Calculated properties

crystal & space group & system & theory & remark & electron effective mass m* [m0] \\
\hline
Ag2InGaSeTe3 & P1 & - & AM05 & doubtful: the gap is so narrow that the bands may be inverted & 0.03 \\
LiCrBr4 & P2/m & - & PBEsol+SOC & - & 1.06 \\
Pb$_{2}$GeBr$_{6}$ & P$\bar{3}$1m & - & vdW-DF2 & - & 0.42 \\
Li4OBrCl & Cmcm & - & PBEsol & - & 0.47 \\
Mg$_{2}$Pb$_{3}$S$_{3}$Se$_{2}$ & R3m & - & r²SCAN & - & 0.31 \\
BaAl$_{2}$Se$_{4}$ & Cccm & - & AM05 & - & 0.23 \\
CaSn2Te3 & P-3m1 & - & TASK & - & 0.20 \\
In$_{2}$Ga$_{4}$Te$_{5}$Se & Cm & nanosheet, 1-layer slab & r2SCAN+D3(BJ)+SOC & - & 0.27 \\
KBa$_{2}$BiO$_{5}$ & Immm & - & PBEsol & - & 0.72 \\
ordered W$_{0.5}$Mo$_{0.5}$S$_{1.5}$Se$_{0.5}$ & P2/m & nanosheet, 1-layer slab & TM & - & 0.43 \\
Sn$_{3}$ZnO$_{4}$ & Amm2 & nanosheet, 2-layer & LDA & - & 0.46 \\
Sb$_{2}$SnTe$_{3}$Se$_{2}$ & P1 & - & MS-B86bl & - & 0.72 \\